Formula & System & Theory & Remark & Segregation energy from the same sort of site in bulk CuAl2 (negative if bound) (most stable site) [eV] \\
\hline
Co substituting for Al at the Σ5 (310)[001] symmetric tilt grain boundary in θ-CuAl2 & 1.1 solutes per nm² of boundary & RPBE & not checked against measurements; may include another fault beside the boundary & -1.02 \\